DFT results

Zr2InS3 in P-3m1, P = 0.5 GPa | PBE+SOC | calculated E_gap 0.00 eV
NaKClI in R3m, P = 2 GPa | LDA | calculated E_gap 3.47 eV
ordered Ge0.5Sn0.5O2 in P-6m2 | HSE06@PBE | calculated E_gap 4.02 eV
ordered W0.25Mo0.75S2 in Pmm2, ε_biax = -1% in the (010) plane | HSE06@PBE | calculated E_gap 1.28 eV